First-principles data

Calculations on the reaction Ti-O + NH3 → Ti-NH2 + H-O of one molecule with one Ti-O bond in TiSi2O6 glass (single typical site: bond length 1.79 Å, Ti under attack with 5 O neighbors, departing O with 2 Ti neighbors and a bond angle of 120°) with transition-state theory on r²SCAN+rVV10 (remark: not checked against measurements; a learned potential made the glass; other bonds change too; the attacked bond doesn't fully break; a higher saddle may lie on the way; no tunnelling or back reaction) yield a log10 of the prefactor in s⁻¹ (including the zero-point term, 25 °C) of 14.8, a log10 of the prefactor in s⁻¹ (including the zero-point term, 400 °C) of 13.8 and a log10 of the prefactor in s⁻¹ (including the zero-point term, 900 °C) of 13.6.
With transition-state theory on r²SCAN+rVV10, we obtain for the reaction Si-C + CH3OH → Si-OCH3 + H-C of one molecule with one Si-C bond in hydrogenated amorphous silicon carbide (SiC:H) with 42% H (modelled as Si40C44H60) (at one 1.86 Å bond picked as typical, with the attacked Si bonded to 1 H and 3 C, and the leaving C to 4 Si at angles of 95°, 104° and 109° to the bond) (remark: not checked against measurements; the glass is a bond-switching model; no tunnelling or back reaction) a log10 of the prefactor in s⁻¹ (including the zero-point term, 25 °C) of 14.5, a log10 of the rate constant in s⁻¹ (once the molecule is beside the bond, 400 °C) of -4.0, a log10 of the rate per bond in s⁻¹ (in equilibrium with the gas at 1 bar, 400 °C) of -17.4, a log10 of the prefactor in s⁻¹ (including the zero-point term, 400 °C) of 13.5, a log10 of the rate constant in s⁻¹ (once the molecule is beside the bond, 900 °C) of 3.2 and a log10 of the rate per bond in s⁻¹ (in equilibrium with the gas at 1 bar, 900 °C) of -8.4.
Calculations on the reaction Si-O + H2 → Si-H + H-O of one molecule with one Si-O bond in SiOₓ glass (x = 1.5, simulated as Si44O66) (single representative bond, d(Si–O) = 1.62 Å, ∠Si–O–Si = 148°, attacked Si bonded to 3 O + 1 Si, leaving O to 2 Si) with transition-state theory on r²SCAN+rVV10 (remark: not checked against measurements; the glass is a bond-switching model; no tunnelling or back reaction) yield a log10 of the prefactor in s⁻¹ (including the zero-point term, 900 °C) of 11.2.
With transition-state theory on r²SCAN+rVV10, we obtain for the reaction Y-O + NH3 → Y-NH2 + H-O of one molecule with one Y-O bond in amorphous Y2O3 (at one 2.33 Å bond picked for a low product, with the attacked Y bonded to 7 O, and the leaving O to 4 Y at angles of 103°, 132° and 139° to the bond) (remark: not checked against measurements; a learned potential made the glass; other bonds change too; no tunnelling or back reaction) a log10 of the prefactor in s⁻¹ (including the zero-point term, 25 °C) of 15.1, a log10 of the prefactor in s⁻¹ (including the zero-point term, 400 °C) of 14.0 and a log10 of the prefactor in s⁻¹ (including the zero-point term, 900 °C) of 13.7.
Calculations on the reaction As-Se + HF → As-F + H-Se of one molecule with one As-Se bond in As2Se3 glass (site selected for a low-lying product state, As–Se distance 2.43 Å, first shell of 3 Se for the attacked As and 2 As for the leaving Se, As–Se–As = 88°) with transition-state theory on r²SCAN+rVV10 (remark: not checked against measurements; a learned potential made the glass; other bonds change too; the highest of 3 saddles; no tunnelling or back reaction) yield a log10 of the prefactor in s⁻¹ (including the zero-point term, 900 °C) of 12.7.